First-principles data

Calculations on an ordered monolayer of the alkene C13H24 (Si-H* + R-CH=CH2 → Si-CH2CH2R*, R = undec-10-enyl) on (111)-oriented silicon passivated with one hydrogen atom on each topmost atom (molecular coverage 3.91 nm⁻², 2 per periodic cell) with optB88-vdW on rev-vdW-DF2 geometries (remark: not checked against measurements) yield a SAM formation energy per molecule vs the unfunctionalized surface and gas-phase precursor (negative if exothermic) of -2.62 eV. Calculations on a Br atom (bonded to 2 La of the surface; accepting an H bond from O) of reacted HBr (split into Br (on La) and H (on O)) on adsorbate-free hexagonal La$_2$O$_3$(0001) (surface concentration Γ = 0.83 nm⁻²) with HSE06 ΔSCF on r2SCAN+rVV10 geometries (remark: its lab check passed, but had no case like this; other products may be lower; a little less sure, as it converged slowly) yield a Br 3d5/2 core ionization energy (relative to the vacuum level of the surface with no adsorbate, calibrated using one experimental peak) of 72.90 eV. Calculations on an O atom (neighbours Ga at 1.83 Å (which has 4 O), Ga at 1.85 Å (4 O), Ga at 1.86 Å (5 O); 2.79 Å from the defect) at an O vacancy (charge +2; the missing O was bonded to 2 Ga; nearest metals Ga at 2.5 Å, Ga at 2.9 Å, Ga at 3.2 Å, Ga at 3.4 Å and Ga at 3.6 Å) in amorphous Ga$_2$O$_3$ with r2SCAN ΔSCF (remark: not checked against measurements; a learned potential made the glass; includes a lasting rearrangement of the glass; without the cell's charged background, about 0.2 eV higher per unit of positive charge) yield a XPS chemical shift ΔE$_b$ of the O 1s level relative to its mean in the defect-free film of 1.05 eV. With DFT-HSE06, we obtain for C substituting for O, with H added, near the a-Al$_2$O$_3$/a-InGaZn$_4$O$_7$ interface (0.3 Å from interface 1 on the amorphous Al$_2$O$_3$ side) (remark: one site in one model; the passivant doesn't stay bonded at the defect) a net spin magnetic moment in charge state +5 of 0.00 μB.